Formula & Symmetry & Theory & Result \\
\hline
Pt$_{2}$PaGd & P2$_{1}$/m & r²SCAN & ΔE$_{f}$ -1.13 eV/atom \\
FeGeF$_{6}$ & R-3 & r²SCAN & theoretical band gap E$_{g}$ 1.12 eV \\
U$_{2}$FeP$_{2}$ (uranium iron phosphide) & P6$_{3}$/mmc, hexagonal & r²SCAN & mean atomic volume 19.1 Å^3/atom \\
AcCuNb2O7 & Amm2 & r²SCAN & mean atomic volume 14.9 Å^3/atom \\